Compound & Space group & Theory & Bulk modulus [GPa] \\
\hline
Zn$_{3}$HgS$_{2}$Se$_{2}$ & C2, #5 & Stillinger-Weber (force field) & 77 \\
In$_{6}$P$_{5}$As & P$\bar{4}$m2, #115 & PET-OMAD-S (machine-learned potential) & 63 \\
IrPtSi$_{2}$ & Pmc2$_{1}$, #26 & PBEsol & 218 \\
HfMoV4 & F-43m & PBEsol & 194 \\
SrZrPd$_{2}$ & P4/mmm, #123 & HSE06 & 75 \\
CaAg2Se2 & P-3m1 & PET-OMAD-S+D3(BJ) (machine-learned potential) & 66 \\
Rb2CN2 & C2/m & PET-OMat-S (machine-learned potential) & 24 \\
Be$_{2}$Zn$_{2}$Te$_{3}$S & Pm, #6 & PBEsol & 59 \\